Computed values

## As vacancy near the HfO2/In-terminated InAs(001) interface, interface 1 (HfO2 on the upper cation-terminated (001) face of InAs), 5.0 Å into InAs, bonded to 4 In
HSE results
remark: one site in one model; one charge is only metastable; the defect moves or rebonds away from this site; not converged with the cell's size; this method missed its lab check; includes rebonding
Franck–Condon (vertical) charge transition level, -2 → -3, above the InAs valence band edge: 1.38 eV
structural relaxation energy after vertical charging, q = -2 to q = -3: 0.31 eV
Franck–Condon (vertical) charge transition level, -3 → -2, above the InAs valence band edge: 0.55 eV
structural relaxation energy after vertical charging, q = -3 to q = -2: 0.53 eV
ΔQ between the relaxed geometries of charge states -2 and -3: 20.9 amu^½ Å